Within DD-PBE0 on HSE06 geometries, Ge on Ga's site next to interstitial O in beta-Ga2O3 [C2/m] (charge 0, spin 1/2, on the Ga site with 4 O at a mean 1.84 Å, about C1 symmetry, nucleus: Ga with 5 O at 1.86 to 1.99 Å, 1.99 Å from the atom with the most spin) (remark: this charge is never the stable one) is found to have a C_Q(⁶⁹Ga) of 30.7 MHz and a spin-up minus spin-down electron count in the atom's Voronoi cell of -0.001 electrons.
Al on Ga's site next to Ca on Ga's site in wurtzite GaN [P63mc] (charge 0, spin 1/2, about C1 symmetry, nucleus: Ga with 4 N at 1.92 to 1.96 Å, 1.96 Å from the atom with the most spin) was studied in r²SCAN on HSE06 geometries, where its C_Q(⁶⁹Ga) equals 17.9 MHz and its spin-up minus spin-down electron count in the atom's Voronoi cell equals -0.008 electrons.